{"formula": "SnGeSi4N8", "sg": "Pm, No. 6", "case": "-3% (001) biaxial strain", "xc": "DFT (PBE)", "cell volume per atom [Å³/atom]": 11.4}